At the HSE06 ΔSCF on r²SCAN+rVV10 geometries level, a surface Zn atom (bonded to 4 O; 1.3 Å below the adsorbate-free surface's top heavy atom; Zn-O 1.97 to 2.08 Å; one of 2 alike) beside reacted SiH4 (split into SiH3 (on O) and H (on Zn)) on hydroxylated (0001) surface of wurtzite ZnO with 5.6 bridging OH groups per nm² (coverage 0.92 per nm²) (remark: its lab check passed, but had no case like this; the slab has an unscreened polarization field; the slab's own field lowers the top's lines by roughly 0.2 eV against the substrate's; its calibration, in a metal, may not carry over; other products may be lower) shows a Zn 2p3/2 BE (vs. E_vac of the adsorbate-free surface, one-point calibration to experiment) of 1024.71 eV.